Calculated properties

We ran HSE on B on Si's site next to interstitial Co in diamond cubic Si in Fd-3m (charge 0, spin 1, about C3v symmetry, nucleus: Si with 4 Si at 2.35 to 2.36 Å, 4.54 Å from the atom with the most spin, mean of 3 alike) (remark: the isotropic part lacks core polarization) and found that its isotropic part of the ²⁹Si hyperfine tensor is -3.67 MHz and its silicon-29 dipolar hyperfine coupling constant (A∥ − A<sub>iso</sub>)/2 is -0.45 MHz.

When CH<sub>3</sub>O(ads) on Al<sub>3</sub>Sc(111), mixed Al–Sc termination (surface cell area 1.16 nm²) is calculated with rev-vdW-DF2 (remark: not checked against measurements; the surface itself rearranges; at best metastable in rev-vdW-DF2), the integral formation energy per adsorbate at 11.2 nm⁻² coverage, vs. CH<sub>4</sub>(g), H<sub>2</sub>O(g) and H<sub>2</sub>(g) is 0.00 eV.